compound  space group  system  experiment  functional  remark  result
Rb2HgSnTe4  I-42m  -  -  an optimally tuned hybrid (PBE-based)  -  SR exact-exchange weight from optimal tuning 31.6 %; mean-square spread of the Wannier orbital chosen for optimal tuning 3.11 Å²
trigonal Al1 Bi1 O6 Te1  P-31c, trigonal  -  -  r²SCAN+rVV10  -  mass per unit volume 6.87 g/cm³; decomposition energy (negative if stable) 2 meV per atom; cohesive energy Ec 4.78 eV atom⁻¹
perovskite HoScO3  -  -  -  r2SCAN  4f moments left out  magnetization M 0.00 μB per atom
rhombohedral Pd4 W1  R-3m, rhombohedral  -  -  r2SCAN  -  volume per atom 15.1 Å3/atom
Ti3ON  C2/m  -  -  r2SCAN  -  mass per unit volume 5.16 g/cm³; decomposition energy (negative if stable) 58 meV per atom; cohesive energy Ec 6.28 eV atom⁻¹; DOS(EF) 0.57 per eV per atom
PbMg8Hg3Se12  P1  -  -  HSEsol  -  heat of formation -1.03 eV atom⁻¹
rhombohedral O6 Sc3 V1  R-3, rhombohedral  neutral vacancy on the oxygen sublattice  -  r2SCAN  -  vacancy-induced Δμ_tot 2 μB
orthorhombic Fe1 Ga1 Mn1 O4  Imma, orthorhombic  -  Fe1 Ga1 Mn1 O4 (spinel, Fd-3m): saturation moment per atom = 0.0786 μB (slowly cooled)  r²SCAN+U  -  magnetization M 0.00 μB per atom
chalcopyrite CdGeP2  I-42d, tetragonal  -  -  NEVPT2  -  Co(II) ⁴T1(F) d–d band energy 0.981 eV; d–d excitation energy to the ⁴T_1(P) state of Co(II) 2.43 eV
Mg3Ag3Au2  Pmmm  -  -  r2SCAN  -  volume per atom 17.6 Å3/atom
tetragonal Be1 Te2 Zn1  I-42d, tetragonal  pair: Be Zn  -  a learned potential  -  lowest energy to swap two atoms with a machine-learned force field (MLFF-optimized cells, not reoptimized by DFT) 0.15 eV; energy above the parent crystal of the most favorable other chemical ordering, from a machine-learning interatomic potential in cells optimized by it and not by DFT (smallest cells, or any if clearly below the parent) 7 meV per atom
PbS  Pnma  -  PbS (Fm-3m): cohesive energy = 137 kcal/mol; PbS (galena, Fm-3m): density = 7.4 g/cm³  r²SCAN+rVV10  -  mass per unit volume 7.58 g/cm³; decomposition energy (negative if stable) 14 meV per atom; cohesive energy Ec 3.75 eV atom⁻¹
rhombohedral Au7 Ba12 Mg1  R-3, rhombohedral  -  -  r2SCAN  -  mass per unit volume 5.83 g/cm³; decomposition energy (negative if stable) 42 meV per atom; cohesive energy Ec 3.05 eV atom⁻¹; DOS(EF) 0.93 per eV per atom
tetragonal Ag8 Al7 Ga1 Mg16 Te32  I-42m, tetragonal  -  -  HSEsol  -  calculated E_gap with SO coupling 2.25 eV; mass per unit volume 4.62 g/cm³; decomposition energy (negative if stable) 6 meV per atom
Pt3Cd  Pm-3m  -  -  r2SCAN  -  shear modulus 54 GPa; Young's modulus (Y) 150 GPa
tetragonal Ag1 Al2 Cu1 Se4  I-42m, tetragonal  -  -  HSE06  -  calculated direct band gap 1.76 eV; calculated E_gap with SO coupling 1.69 eV